DFT results

With LDA, we obtain for tetragonal Ba4Hf2ZrPbO12 (I4/mmm) (remark: doubtful: it includes the strain energy of another functional's geometry) an energy of mixing from Ba2HfPbO6 and Ba2HfZrO6 in the P4/mmm structure of -9.320 meV/atom.